* clean molybdenum (110) surface, ordered monolayer of the alcohol C10H5F17O (R-OH → RO* + ½ H2, R = 1H,1H,2H,2H-perfluorodecyl), 2.86 molecules per nm², 1 per cell: rev-vdW-DF2 (remark: this kind of calculation missed its lab check; such tilts were far too large) tilt angle of the tails relative to the surface normal 48 °
* hydroxylated alpha-Al2O3(1-102), 4.1 terminal OH nm⁻² and 4.1 bridging OH nm⁻², ordered monolayer of the aminosilane C22H49NSi (O-H* + R-SiMe2(NMe2) → O-SiMe2R* + HNMe2, R = octadecyl), 2.05 molecules per nm², 1 per cell: rev-vdW-DF2 (remark: this kind of calculation missed its lab check; such tilts were far too large) tilt angle of the tails relative to the surface normal 68 °
* hydroxylated rutile SnO2(110), with 4.7 terminal OH and 4.7 bridging OH per nm², ordered monolayer of the silanetriol C10H7F17O3Si (O-H* + R-Si(OH)3 → O-Si(OH)2R* + H2O, R = 1H,1H,2H,2H-perfluorodecyl), 2.33 molecules per nm², 1 per cell: rev-vdW-DF2 (remark: this kind of calculation missed its lab check; sensitive to the slab's thickness; such tilts were far too large; the silanes aren't cross-linked) tilt angle of the tails relative to the surface normal 51 °
* uncoated GaN(10-10) substrate, ordered monolayer of the amine C12H27N (R-NH2 → RNH2*, R = dodecyl), 3.04 molecules per nm², 1 per cell: rev-vdW-DF2 (remark: this kind of calculation missed its lab check; such tilts were far too large; protons moved, so the layer isn't quite the equation's product) tilt angle of the tails relative to the surface normal 59 °